LDA run on TiTaSn, (001) thin film, about 7 Å thick finished: work function Φ = 4.11 eV